Task: estimate the PBEsol result for a (010)-oriented film of CoNiSi2 (slab thickness of about 12 Å, indexed in the ordered cell, Co atoms nearest the surface replaced with Ir).
Answer: density of states N(E) averaged over approximately EF ± 0.2 eV 0.433 states/eV per atom

Q: What does PBEsol give for a (100)-oriented ordered W0.5Mo0.5Si2 surface [No. 12] (15.6 Å thick film)?
A: The density of states N(E) averaged over approximately EF ± 0.2 eV is 0.303 states/eV per atom.

Q: What does PBE give for a (0001)-oriented film of cobalt (approx. thickness 12 Å, Ru instead of the outermost Co)?
A: The density of states N(E) averaged over approximately EF ± 0.2 eV is 1.127 states/eV per atom, the spin polarization near EF is -20.76 % and the maximum site-projected spin moment is 1.625 μB.

Q: What does vdW-DF-cx give for a (100)-oriented film of barium monosilicide (approx. thickness 7 Å, Sr instead of the outermost Ba)?
A: The density of states N(E) averaged over approximately EF ± 0.2 eV is 0.692 states/eV per atom.

Task: estimate the LDA result for PbGe [No. 216].
Answer: density of states N(E) averaged over approximately EF ± 0.2 eV 0.199 states/eV per atom and avg. Fermi velocity vF 8.062 10⁵ m/s

Task: estimate the PBEsol result for the (110) surface of Mn2CdSi [P4/mmm] (7.7 Å film).
Answer: density of states N(E) averaged over approximately EF ± 0.2 eV 0.733 states/eV per atom, spin polarization near EF -17.16 % and maximum site-projected spin moment 2.698 μB

Task: estimate the WC result for a (010)-oriented VW3 surface [No. 65] (4.4 Å thick film).
Answer: density of states N(E) averaged over approximately EF ± 0.2 eV 1.301 states/eV per atom

Q: What does PBE+SOC give for a (111)-oriented gold surface [No. 229] (13.1 Å thick film)?
A: The density of states N(E) averaged over approximately EF ± 0.2 eV is 0.282 states/eV per atom.

Task: estimate the PBE result for the (101) surface of C16 Zr2Ni [I4/mcm] (6.1 Å film).
Answer: density of states N(E) averaged over approximately EF ± 0.2 eV 1.265 states/eV per atom

Task: estimate the r²SCAN result for HfNbC2 [R-3m].
Answer: density of states N(E) averaged over approximately EF ± 0.2 eV 0.296 states/eV per atom and avg. Fermi velocity vF 6.803 10⁵ m/s

Q: What does RPBE give for a (010)-oriented AuCu3Sn4 surface [No. 12] (8.4 Å thick film)?
A: The density of states N(E) averaged over approximately EF ± 0.2 eV is 0.433 states/eV per atom.

Task: estimate the PBE+D4 result for a 2D sheet of stage-2 lithiated graphite (LiC12) (number of layers: 2).
Answer: density of states N(E) averaged over approximately EF ± 0.2 eV 0.139 states/eV per atom